Computed values

orthorhombic boron nitride (Fmm2) (+1.5% shear, axes [100] and [010]) was studied in GFN1-xTB (tight binding) (remark: doubtful), where its directional harmonic mean hole mass ⟨1/m_h*⟩⁻¹ equals 1.359 m₀. NaS (Cmce) (+1.5% shear strain between [100] and [010]) was studied in PBE0, where its calculated electronic band gap equals 3.67 eV. tetragonal MnNiSn4 (P4/mmm) was studied in DFT (LDA) (remark: not the ground state; doubtful: it includes the strain energy of another functional's geometry), where its formation energy per atom equals 0.09 eV/atom. Within rVV10, triclinic Co2Ni5Rh4 (P-1) is found to have a magnetic moment of 0.66 μ_B/atom. orthorhombic CaMgS2 (Pmmn) was studied in DFT (LDA), where its electron effective mass equals 0.51 m₀. Within SCAN+rVV10, tetragonal Ba4MgO5 (I4/m) (remark: doubtful) is found to have a directional harmonic mean hole mass ⟨1/m_h*⟩⁻¹ of 0.998 m₀. monoclinic ordered Sn0.5Si0.5Sb0.25P0.25As0.5 (C2) was studied in DFT-PBEsol, where its cell volume per atom equals 23.8 Å^3/atom. Within DFT-r2SCAN, CsHgScCl6 (P312) is found to have an isotropic shear modulus μ (Hill approximation) of 4.65 GPa, a polycrystalline Young's modulus (Hill) of 12.74 GPa, an elastic stiffness c11 of 28.51 GPa, an elastic stiffness c12 of 17.19 GPa and an elastic stiffness c13 of 12.18 GPa. Within HSEsol, orthorhombic Au2GaPb2 (Cmc21) is found to have a calculated electronic band gap of 0.00 eV. Within PET-OMAD-S (machine-learned potential), tetragonal Pb4S3Se2Sn (I4/mmm) (external pressure of 1 GPa) is found to have a cell volume per atom of 26.0 Å^3/atom. Within DFT-HSE06, tetragonal Co2CrNi9 (P4/mmm) is found to have a calculated electronic band gap of 0.00 eV. Ti2CoNiSi2 (R3m) (+1% biaxial strain in the (0001) plane) was studied in DFT-PBEsol, where its strain energy equals 1.652 meV per atom and its mean biaxial stress (tension positive) equals 1.862 GPa. Within DFT-HSE06, orthorhombic CuGaHg2Se4 (Fmm2) is found to have a calculated electronic band gap of 0.49 eV. hexagonal Cu3Mo2Ni3 (P-6m2) (+3.6% shear, axes [0001] and [11-20]) was studied in MACE-MPA-0 (machine-learned potential), where its strain energy equals 3.059 meV per atom and its shearing stress (τ) equals 2.156 GPa. Within DFT-HSE06, monoclinic ordered K1.5Na0.5AuAs (Pm) (external pressure of 8 GPa) is found to have a unit-cell edge length a of 5.685 Å, a b of 5.641 Å, a c of 5.929 Å, a crystal density of 6.127 g/cm^3, an average nearest-neighbor distance of 2.771 Å and a shortest As–neighbor distance in the first coordination shell of 2.471 Å. Within DFT-r2SCAN, Sr3As2 (Immm) is found to have an electron effective mass of 0.19 m₀. Within r2SCAN+rVV10, rhombohedral C3NTi2V2 (R-3m) is found to have a cell volume per atom of 9.3 Å^3/atom. Within BEEF-vdW, orthorhombic AlCo5 (Amm2) (ferromagnetic) is found to have a magnetic moment of 1.14 μ_B/atom. Within SCAN0, CH4N2O (P21/c) is found to have a calculated lowest direct band-gap energy E_dir of 7.250 eV. Within DFT-r2SCAN, Mo4CrMn3 (P4/mmm) (+1% biaxial strain in the (001) plane) (remark: doubtful) is found to have a unit-cell edge length a of 3.064 Å, a c of 12.12 Å, a crystal density of 8.770 g/cm^3, an average nearest-neighbor distance of 2.634 Å, a shortest Cr–neighbor distance in the first coordination shell of 2.612 Å and a longest Cr–neighbour distance in the first coordination sphere of 2.612 Å. tetragonal Mn2Pt3 (I4/mmm) was studied in PBEsol+DMFT (remark: not the ground state), where its largest local d moment surviving at long times in the paramagnet equals 3.956 Bohr magnetons and its maximum equal-time d-shell moment equals 4.060 Bohr magnetons. AgBa2Fe2N3 (Cc) was studied in SCAN+rVV10, where its maximum site-projected spin moment equals 2.935 Bohr magnetons. monoclinic C14H8S6 (P21/c) (external pressure of 3 GPa) was studied in r2SCAN+D3(BJ), where its softest optical mode frequency at q = 0 (negative if unstable) equals 21.05 1/cm. hexagonal Al2B6Zn (P6/mmm) was studied in DFT-PBEsol (remark: without LO-TO splitting), where its maximum zone-center phonon frequency (no LO-TO splitting) equals 950 1/cm. orthorhombic Bi2Hf3Sb (Cmcm) was studied in MACE-MPA-0 (machine-learned potential), where its formation energy per atom equals -0.29 eV/atom. cubic GaHf4O8 (F-43m) (-1% equibiaxial strain in (001)) was studied in DFT (LDA), where its density of electronic states g(E) within roughly 0.4 eV on either side of the Fermi level equals 0.223 states/eV per atom. Zr2FeIr2CoGa2 (P-4m2) was studied in DFT-PBEsol, where its crystal density equals 11.66 g/cm^3, its average nearest-neighbor distance equals 2.667 Å, its unit-cell edge length a equals 4.349 Å, its c equals 6.182 Å and its average Zr-site bond length (8 nearest neighbors) equals 2.668 Å. Within DFT-PBEsol, orthorhombic CoSiTi (Pnma) (-1.6% equibiaxial strain in (001)) is found to have a density of electronic states g(E) within roughly 0.4 eV on either side of the Fermi level of 0.767 states/eV per atom, a strain energy of 6.947 meV per atom and a mean biaxial stress (tension positive) of -5.366 GPa. NaAg2AlF6 (Fm-3m) was studied in DD-r2SCANH, where its calculated lowest direct band-gap energy E_dir equals 7.144 eV. tetragonal Al2B2Mn (P4/mbm) was studied in DFT-HSE06, where its calculated electronic band gap equals 0.00 eV. triclinic C10H16N2O8Pd (P1) was studied in rVV10, where its longest C–neighbour distance in the first coordination sphere equals 1.504 Å. Within DFT-HSE06, Ta4Os2NiPdSn4 (I-4) (+3% biaxial strain in the (001) plane, other dimensions held) is found to have an electron effective mass of 0.71 m₀.